Formula & Space group & System & Functional & Remark & Result \\
\hline
Li$_2$MnGeSe$_4$ & I$\bar{4}$2m, No. 121 & 120° spin spiral & HSE06 & - & highest spin moment of any atom 4.410 Bohr magnetons; E − E(FM start) -4.744 meV per Mn atom \\
Ba2NiGe2O7 & P-421m & - & WC & - & highest spin moment of any atom 1.567 Bohr magnetons \\
Ba1 Mo1 O6 P1 & P3̄1c, #163 & on the lattice of BaMoAsO6 & PBEsol & - & highest spin moment of any atom 0.784 Bohr magnetons \\
Na$_3$PuO$_4$ & Fmmm, No. 69 & +3.6% biaxial strain parallel to (001) & HSE06 & - & highest spin moment of any atom 3.483 Bohr magnetons \\
Li$_3$UO$_4$ & I4/mmm, No. 139 & - & TM & - & highest spin moment of any atom 1.061 Bohr magnetons \\
Mn$_2$GeSe$_4$ & I$\bar{4}$2m, No. 121 & under uniaxial strain of -2.4% in the [001] direction & PBEsol & - & highest spin moment of any atom 3.895 Bohr magnetons; E$_{MCA}$ (positive: easy axis, negative: easy plane) -0.100 meV per atom; MAE density (easy axis if positive) -0.667 MJ/m³; atomic orbital magnetic moment (most magnetic element) 0.017 Bohr magnetons; strain-induced change in total energy 0.846 meV per atom \\
Lu2NiO4 & Fmmm & - & GAM & - & highest spin moment of any atom 1.253 Bohr magnetons \\
Nb2WVO8 & Cmmm & - & PBEsol & not the ground state; doubtful: two programs disagree under PBEsol & highest spin moment of any atom 1.329 Bohr magnetons \\
CrO & P42/mmc & - & WC & - & highest spin moment of any atom 2.979 Bohr magnetons \\
C12H36Cl12O6S6Tc3 & P-1 & at 3 GPa & PBEsol+SOC & - & highest spin moment of any atom 2.251 Bohr magnetons; maximum absolute site-resolved orbital moment m$_{orb}$ 0.035 Bohr magnetons \\
Ag$_2$MnGeO$_5$ & P4/nmm, No. 129 & - & r2SCAN & - & highest spin moment of any atom 3.750 Bohr magnetons \\
Mn$_3$Cu$_3$Se$_8$ & R$\bar{3}$m, No. 166 & up-up-down magnetic order & WC & - & highest spin moment of any atom 3.042 Bohr magnetons; E − E(FM start) 28.80 meV per Mn atom \\